Computed values

formula & space group & case & functional & remark & energy of substitution [eV] \\
\hline
SrBi2O4 & C2/m & Na substituting for Bi (site 2 of 2), 1 in 8 & r²SCAN+rVV10 & - & 2.76 \\
PuGa3 & P63/mmc & Al substituting for Ga, 1 in 18 & DFT-PBEsol & not the ground state & 0.16 \\
Al$_2$Ga$_6$S$_3$Se$_5$ & P3m1, #156 & point defect Te$_\text{S}$ (site 2 of 3), substitution level 1/9 & HSE06+D3(BJ) & doubtful: it includes the strain energy of another functional's geometry & 0.89 \\
W4Ag & I4/m & Cd substituting for Ag, 1 in 5 & DFT (LDA) & doubtful: it includes the strain energy of another functional's geometry & -0.27 \\
anti-bixbyite N$_2$Zn$_3$ & - & point defect Cd$_\text{Zn}$, substitution level 1/24 & PBEsol+D3 & doubtful: it includes the strain energy of another functional's geometry & 1.10 \\
V5RuGa2 & P-4m2 & Fe substituting for V (site 1 of 2), 1 in 20 & DFT-r2SCAN & - & 0.84 \\
O$_2$V(R) & - & point defect H$_\text{O}$, substitution level 1/16 & DFT-HSE06 & doubtful: the cells may differ in a second way, such as a distortion that only some of them made, so their differences needn't come from the stated change & 2.23 \\
Ba$_2$CuNPd & P4/mmm, #123 & point defect Cl$_\text{N}$, substitution level 1/6 & r²SCAN+SOC & - & -0.86 \\
Ti2Ag & I4/mmm & Cd substituting for Ti, 1 in 18 & DFT (LDA) & doubtful: it includes the strain energy of another functional's geometry & 0.46 \\
I$_3$SbZn$_3$ & Pm, #6 & point defect Ge$_\text{Sb}$, substitution level 1/4 & DFT-PBEsol & - & 0.93 \\
C$_3$Ge$_2$Si$_3$ & Pm, #6 & point defect B$_\text{C}$ (site 1 of 3), substitution level 1/12 & DFT-r2SCAN & - & -0.94 \\
In$_3$O$_2$Sc$_9$ & P$\bar{3}$m1, #164 & point defect S$_\text{O}$, substitution level 1/4 & DFT-PBEsol & - & 2.91 \\
AlCTi$_2$ & R3m, #160 & point defect Zr$_\text{Ti}$ (site 1 of 2), substitution level 1/14 & DFT (LDA) & doubtful: it includes the strain energy of another functional's geometry & 0.45 \\
YMn2Al2C & P4/mmm & Ge substituting for C, 1 in 4 & DFT-HSE06 & - & -2.45 \\
Mg$_5$Sc$_3$ & Cmmm, #65 & point defect Lu$_\text{Sc}$ (14-fold site), substitution level 1/12 & DFT-r2SCAN & - & 0.05 \\
O$_3$TiV & P1, #1 & point defect Pt$_\text{Ti}$ (site 3 of 4), substitution level 1/8 & DFT-PBEsol & not the ground state; doubtful: two programs disagree under PBEsol & 6.83 \\
Mg2Si & Fm-3m & Ir substituting for Mg, 1 in 32 & PET-OMat-S (machine-learned potential) & - & 0.60 \\
MoSbTi$_2$ & P4/mmm, #123 & point defect Ta$_\text{Ti}$, substitution level 1/16 & DFT-r2SCAN & - & 0.66 \\
palmierite-type O$_8$Sr$_3$V$_2$ & - & point defect Pb$_\text{Sr}$ (10-fold site), substitution level 1/6 & DFT-PBEsol & - & 4.38 \\
BaNiO2 & Cmcm & In substituting for Ni, 1 in 8 & DFT-PBEsol & - & 1.25 \\
Zr8C5N3 & R-3m & Cl substituting for N, 1 in 6 & SevenNet-l3i5 (machine-learned potential) & - & 2.08 \\
Al$_2$Au$_5$ & P$\bar{1}$, #2 & point defect Zn$_\text{Al}$, substitution level 1/8 & DFT-HSE06 & - & 0.43 \\
Al$_2$CuZr & C2/m, #12 & point defect Ti$_\text{Zr}$ (16-fold site), substitution level 1/9 & DFT-r2SCAN & - & 0.59 \\
X1-Lu$_2$O$_5$Si & - & point defect H$_\text{O}$ (site 2 of 5), substitution level 1/20 & DFT-r2SCAN & - & 6.90 \\
MnCo2Al & Fm-3m & Sb substituting for Mn, 1 in 8 & BEEF-vdW & - & 0.92 \\
CaGa$_8$Ni$_4$ & C2/m, #12 & point defect Cd$_\text{Ga}$ (site 3 of 4), substitution level 1/16 & r²SCAN+rVV10 & - & 0.78 \\
AsSbSnZn & Cc, #9 & point defect In$_\text{Sn}$, substitution level 1/8 & vdW-DF-cx & doubtful: it includes the strain energy of another functional's geometry & 0.13 \\
Cu2MoSe4 & I-42m & V substituting for Mo, 1 in 5 & vdW-DF2 & doubtful: it includes the strain energy of another functional's geometry & -0.46 \\
Ta4Pt5Ge5 & P1 & Sn substituting for Ge (9-fold site), 1 in 10 & DFT-HSE06 & doubtful: it includes the strain energy of another functional's geometry & 0.14 \\
Co$_3$Sn$_2$Ti$_2$ & R3m, #160 & point defect Ni$_\text{Co}$ (site 3 of 3), substitution level 1/12 & DFT-PBEsol & - & 0.01 \\
Al$_2$C$_2$HfZr$_3$ & P3m1, #156 & point defect Ge$_\text{C}$ (next to 6 Zr), substitution level 1/8 & r²SCAN+SOC & - & 3.14 \\
Al$_3$MoNbTi$_3$ & P4mm, #99 & point defect Ge$_\text{Al}$ (next to 4 Al, 4 Nb and 4 Ti), substitution level 1/12 & optB88-vdW & doubtful: it includes the strain energy of another functional's geometry & -0.50 \\